{"compound": "amorphous SiO2 on monolayer MoS2", "system": "Mo atom (bonded to 5 S at 2.35 to 2.39 Å; 4.1 Å from the defect's centre; 3.0 Å into the monolayer MoS2 from the other interface) at an S vacancy with added 2 F (charge -1; spin moment 1 μB; 0.7 Å into the monolayer MoS2 from the interface) in a stack", "method": "PBEsol ΔSCF on HSE06+D3(BJ) geometries", "remark": "atoms' shifts narrowly missed their lab check; one small model of the interface; the mean of any spin-split line; includes a wider rearrangement of the stack; atoms move off their sites", "core-level Mo 3d binding-energy shift (relative to the same atom without the defect) [eV]": -0.71}